Formula  System  Functional  Remark  Result
amorphous SiO₂ surface with 4.1 F atoms per nm²  reaction RuCp2 → Ru(C5H5)* + C5H5* (opening one of the surface's Si-O bonds; RuCp2 = bis(cyclopentadienyl)ruthenium), in-plane cell area 1.45 nm²  optB88-vdW//r²SCAN+rVV10  not checked against measurements; one patch of a glass that a learned potential made; the slab has a lower form  reaction energy from the separated reactants to the adsorbed products 2.31 eV
amorphous HfO₂ film surface with an areal OH density of 6.7/nm²  reaction SiCl4 → SiCl3* + Cl*, in-plane cell area 1.19 nm²  HSE06-D3(BJ)//r²SCAN+rVV10  not checked against measurements; one patch of a glass that a learned potential made  reaction energy from the separated reactants to the adsorbed products -1.43 eV
bare Cu(111)  reaction Ru(PhEt)(Et-chd) → Ru(PhEt)* + Et-chd* (Ru(PhEt)(Et-chd) = (1-ethyl-1,4-cyclohexadiene)(ethylbenzene)ruthenium) at a full inhibitor layer of acetylacetone (enol) (bound by Hacac → C5H7O2* + ½ H2; 2.7 per nm²), less one molecule per cell,, 1.48 nm² cell  optB88-vdW//r²SCAN+rVV10  not checked against measurements; a spectator ligand has slipped on or left its metal; the inhibitors move aside, over an unknown barrier  reaction energy from the separated reactants to the adsorbed products -0.11 eV
amorphous MoO₃ slab with a surface OH density of 4.1 per nm², modeling the native oxide on molybdenum  reaction Ru(tmm)(CO)3 → Ru(tmm)(CO)2* + CO (Ru(tmm)(CO)3 = tricarbonyl(trimethylenemethane)ruthenium) at a full inhibitor layer of bis(dimethylamino)dimethylsilane (bound by SiMe2(NMe2)2 + H* → SiC4H12N* + C2H7N; 2.0 per nm²), in-plane cell area 1.46 nm²  r²SCAN+rVV10  not checked against measurements; one patch of a glass that a learned potential made  reaction energy from the separated reactants to the adsorbed products 1.05 eV; reaction energy to the fully separated products, referenced to the separated reactants 1.17 eV
bare TiN(100) slab  reaction [C2H5S]* + Ru(EtCp)2 → EtCp* + [C2H5S]Ru(EtCp) (Ru(EtCp)2 = bis(ethylcyclopentadienyl)ruthenium) at a full inhibitor layer of ethanethiol (bound by EtSH → C2H5S* + ½ H2; 5.0 per nm²), less one molecule per cell,, in-plane cell area 1.78 nm²  r²SCAN+rVV10  not checked against measurements  reaction energy to the fully separated products, referenced to the separated reactants 2.72 eV
bare W(110)  reaction MoO2Br2 → MoO2Br* + Br*, 1.13 nm² cell  rev-vdW-DF2//r²SCAN+rVV10  not checked against measurements  reaction energy from the separated reactants to the adsorbed products -5.16 eV
bare cubic-phase TaN(100) with a distortion  reaction [C2H6N]* + HfCl4 → Cl* + [C2H6N]HfCl3 at a full inhibitor layer of bis(dimethylamino)dimethylsilane (bound by SiMe2(NMe2)2 → SiC4H12N* + C2H6N*; 1.3 per nm²), in-plane cell area 1.54 nm²  optB88-vdW//r²SCAN+rVV10  not checked against measurements; in the adsorbed product the ligand only bridges to the surface; its electronic state is in doubt; the ideal slab's distortion is peculiar to this cell  reaction energy from the separated reactants to the adsorbed products -0.16 eV
amorphous RuO₂ film on Ru(0001) bearing 3.8 OH/nm² (model of the native oxide on Ru)  reaction C4H9S* → C4H9* + S* at a full inhibitor layer of butanethiol (bound by BuSH + OH* → C4H9S* + H2O; 3.8 per nm²), in-plane cell area 1.57 nm²  r²SCAN+rVV10  this method missed its lab check on layers' densities and losses; a structure isn't fully relaxed; its electronic state is in doubt; one patch of a glass that a learned potential made; the products may lie far above their lowest places  heat of reaction at the DFT energy level (ΔE), to adsorbed products 1.51 eV
CoSi₂(111) (bare, Si-Co-Si termination)  reaction MoCl5 → MoCl4* + Cl* at a full inhibitor layer of aniline (bound by aniline → C6H6N* + H*; 3.6 per nm²), less one molecule per cell,, in-plane cell area 1.10 nm²  rev-vdW-DF2//r²SCAN+rVV10  not checked against measurements  reaction energy from the separated reactants to the adsorbed products -2.63 eV
Si(100)-(2×1), with one NH2 and one H on each dimer, and every NH2 on the same side of the row  reaction N-H* + MoO2Cl2 → N-MoOCl2(OH)*, 1.18 nm² cell  rev-vdW-DF2//r²SCAN+rVV10  not checked against measurements; other bonds change too  reaction energy from the separated reactants to the adsorbed products -1.33 eV
β-Si₃N₄(0001) slab carrying 6.0 OH and 6.0 NH surface groups per nm²  reaction N-H* + Ru(C6H6)(chd) → N-Ru(chd)(C6H6·H)* (Ru(C6H6)(chd) = (benzene)(1,3-cyclohexadiene)ruthenium), in-plane cell area 1.50 nm²  ωB97M-V//r²SCAN+rVV10  not checked against measurements; other bonds change too; the path runs on past a lower product; the slab has a lower form  reaction energy from the separated reactants to the adsorbed products 2.32 eV